{"compound": "intermetallic Sr8Au2In", "space_group": "C2/m", "method": "r²SCAN", "density of states at the Fermi energy [per eV per atom]": 0.71}
{"compound": "thallium chromium osmium oxide (TlCrOsO6)", "space_group": "P312", "method": "r²SCAN", "density of states at the Fermi energy [per eV per atom]": 0.33}
{"compound": "intermetallic La2IrPt3Ga4", "space_group": "P-4m2", "method": "r²SCAN", "density of states at the Fermi energy [per eV per atom]": 0.65}
{"compound": "yttrium indium carbide (Y7In3C2)", "space_group": "Cmmm", "method": "r²SCAN", "density of states at the Fermi energy [per eV per atom]": 0.60}
{"compound": "intermetallic CaZn2Ga2", "space_group": "I4/mmm", "method": "r²SCAN", "density of states at the Fermi energy [per eV per atom]": 0.33}
{"compound": "intermetallic YbZn11", "space_group": "I4_1/amd", "method": "r²SCAN", "density of states at the Fermi energy [per eV per atom]": 0.21}
{"compound": "barium silver tin antimonide (Ba2Ag3SnSb4)", "space_group": "P-4m2", "method": "r²SCAN+rVV10", "density of states at the Fermi energy [per eV per atom]": 0.20}
{"compound": "Ta5B6", "space_group": "Cmmm", "method": "r²SCAN", "density of states at the Fermi energy [per eV per atom]": 0.23}
{"compound": "intermetallic Hf4Co3Ni", "space_group": "R-3m", "method": "r²SCAN", "density of states at the Fermi energy [per eV per atom]": 0.61}
{"compound": "Sr2Ni3PdAs4", "space_group": "P-4m2", "method": "r²SCAN", "density of states at the Fermi energy [per eV per atom]": 0.59}
{"compound": "nickel tin arsenide (Ni12Sn3As)", "space_group": "P4/mmm", "method": "r²SCAN", "density of states at the Fermi energy [per eV per atom]": 0.35}
{"compound": "Sc2Zn3Ga2", "space_group": "C2/m", "method": "r²SCAN", "density of states at the Fermi energy [per eV per atom]": 0.40}